DFT results

r2SCAN run on HfN (P63/mmc, no. 194), (20-21) facet finished: surface energy per unit area = 2.22 J m-2